Computed values

Task: estimate the r2SCAN+rVV10 result for boron monophosphide (BP) [P6_3/mmc] (+1.5% biaxial strain parallel to (0001), zero out-of-plane strain).
Answer: effective mass of electrons 0.47 mₑ
Experiment gives unstrained BP (zincblende, F-43m) an electron mass of 0.67 m_e (300 K).

Task: estimate the PET-OMAD-S+D3(BJ) (machine-learned potential) result for SrPbMgH6 [P3m1] (sheared by +1.2% between the [0001] and [1-100] axes).
Answer: total energy per atom referenced to zero strain 0.152 meV atom⁻¹ and τ_shear 0.373 GPa

Task: estimate the GAM result for HfPt2Ni [I4/mmm].
Answer: E_f -0.73 eV/atom

Q: What does rVV10 give for C7H6N4O [P-1]?
A: The density ρ is 1.472 g/cm³, the mean distance to the closest neighbouring atom is 1.218 Å, the cell length a is 4.055 Å, the b lattice parameter is 7.983 Å, the c-axis length is 11.75 Å and the mean distance between the oxygen site and the 2 closest atoms is 1.401 Å.

Task: estimate the PBEsol result for Mg3Al2S6 [R3].
Answer: harmonic mean of the directional hole effective masses 1.888 mₑ, G_Hill 17.74 GPa, Hill-averaged Young's modulus 46.35 GPa, second-order elastic constant C11 61.09 GPa and second-order elastic constant C12 26.73 GPa

Q: What does mBEEF give for antiperovskite Ba3SnO [Pm-3m]?
A: The E_f is -1.58 eV/atom.

Q: What does PBEsol give for MoTa2W5 [Pm]?
A: The theoretical energy band gap is 0.00 eV.

Task: estimate the LDA result for alpha-oxygen (initialized in the C2/c phase) (remark: doubtful: it includes the strain energy of another functional's geometry).
Answer: relative energy vs. the C2/m polymorph -5.76 meV atom⁻¹

Q: What does HSE06 give for NiAl4 [I4/m] (-1.2% equibiaxial strain in (001))?
A: The DOS near EF (about ±0.2 eV) is 0.327 states/eV per atom, the total energy per atom referenced to zero strain is 2.512 meV atom⁻¹ and the average in-plane normal stress (+ tensile, − compressive) is -2.780 GPa.

Task: estimate the WC result for Mn2N [Pnnm] (remark: doubtful: it includes the strain energy of another functional's geometry).
Answer: E_f -0.55 eV/atom

Task: estimate the PBEsol result for Au3GeS4 [Pmn2_1].
Answer: DOS near EF (about ±0.4 eV) 0.467 states/eV per atom

Q: What does r2SCAN give for KFeO3 [R-3]?
A: The atomic volume is 13.1 Å^3/atom.

Q: What does PBEsol+DMFT give for 1T-niobium(IV) sulfide?
A: The largest local d moment surviving at long times in the paramagnet is 0.151 μB, the maximum short-time (τ = 0) d-shell moment is 1.675 μB and the quasi-particle mass in units of the bare band mass is 1.115.

Q: What does SCAN give for TaAsS [P4/nmm]?
A: The DOS near EF (about ±0.2 eV) is 0.656 states/eV per atom.

Q: What does PBEsol give for PdFe4 [C2/m] (remark: doubtful: it relaxed to a cell whose proportions differ from the given one's by over 8%)?
A: The atomic volume is 12.0 Å^3/atom.

Q: What does r2SCAN give for AgCu3S2 [R-3m] (cell parameters taken from NaCu3S2)?
A: The DOS near EF (about ±0.2 eV) is 0.073 states/eV per atom.

Q: What does GFN1-xTB (tight binding) give for SnSi5Ge6 [P3m1] (remark: without LO-TO splitting)?
A: The highest phonon wavenumber at q = 0 (without LO–TO splitting) is 447 cm⁻¹.

Q: What does MACE-MPA-0 (machine-learned potential) give for Sc3BiO [Pm-3m]?
A: The atomic volume is 18.4 Å^3/atom.

Task: estimate the AK13 result for Ba2Sr2SiGe [P-4m2].
Answer: theoretical minimum direct energy gap 1.431 eV

Q: What does PBEsol give for NaBrF2 [R-3m] (-3.6% equibiaxial strain in (0001))?
A: The atomic volume is 17.3 Å^3/atom.

Task: estimate the r2SCAN result for CaPtGe2 [R-3m].
Answer: atomic volume 20.2 Å^3/atom

Task: estimate the r2SCAN-L result for Pd2CuPb [Pmmn].
Answer: DOS near EF (about ±0.4 eV) 0.400 states/eV per atom

Q: What does evGW0@r2SCAN give for Sr2In3GaO8 [R-3m]?
A: The theoretical minimum direct energy gap is 3.510 eV.

Q: What does r2SCAN give for Ga2SbAs [Ima2]?
A: The atomic volume is 27.2 Å^3/atom.